DFT results

Q: What does rSCAN give for MgScCuPt (No. 99) (remark: doubtful)?
A: The mean Fermi velocity is 5.889 10⁵ m/s.

Q: What does DFT-LDA give for PtNiCu2 (P4/mmm) (remark: doubtful)?
A: The mean Fermi velocity is 2.486 10⁵ m/s.

Q: What does revTPSS give for V2CuSi (No. 123) (remark: doubtful)?
A: The mean Fermi velocity is 3.702 10⁵ m/s.

Q: What does r2SCAN meta-GGA give for ZnSnSe (No. 156) (in the unit cell of HgSnSe) (remark: doubtful)?
A: The mean Fermi velocity is 4.977 10⁵ m/s.

Q: What does DFT (PBEsol) give for MoCu (No. 11) (in the unit cell of MoAg) (remark: doubtful)?
A: The mean Fermi velocity is 4.278 10⁵ m/s.

Q: What does r2SCAN meta-GGA give for Ba2IrCu (No. 160) (remark: doubtful)?
A: The mean Fermi velocity is 2.715 10⁵ m/s.

Q: What does WC give for Hf2VAu (No. 123)?
A: The mean Fermi velocity is 3.172 10⁵ m/s.

Q: What does HSE06 hybrid DFT give for ScZrRuRh (No. 216) (remark: doubtful)?
A: The mean Fermi velocity is 5.278 10⁵ m/s.

Task: estimate the MN15-L result for Hf2MnRh (No. 123) (+1.6% [110] uniaxial strain) (remark: doubtful).
Answer: mean Fermi velocity 4.300 10⁵ m/s

Task: estimate the DFT-LDA result for orthorhombic VIr (-1.5% [100] uniaxial strain).
Answer: mean Fermi velocity 2.843 10⁵ m/s, energy relative to the unstrained cell 2.878 meV/atom and uniaxial stress, positive in tension -4.890 GPa

Task: estimate the rMS-RPBEl result for AgSn2 (No. 166) (remark: doubtful).
Answer: mean Fermi velocity 10.25 10⁵ m/s

Task: estimate the DFT-LDA result for NiP (Cmcm).
Answer: mean Fermi velocity 6.670 10⁵ m/s

Q: What does HSE06 hybrid DFT give for ZrIr2Li (No. 123) (in the unit cell of ZrIr2Zn) (remark: doubtful)?
A: The mean Fermi velocity is 5.288 10⁵ m/s.

Task: estimate the r2SCAN meta-GGA result for L12 Ni3Ge (No. 221) ((111) in-plane biaxial strain of -4.5%).
Answer: mean Fermi velocity 1.744 10⁵ m/s, energy relative to the unstrained cell 69.12 meV/atom and mean in-plane stress, positive in tension -24.68 GPa

Q: What does WC give for La2PtGa (P4/mmm)?
A: The mean Fermi velocity is 3.899 10⁵ m/s.

Q: What does WC give for ScAgSn2 (P4/mmm) (remark: doubtful)?
A: The mean Fermi velocity is 5.662 10⁵ m/s.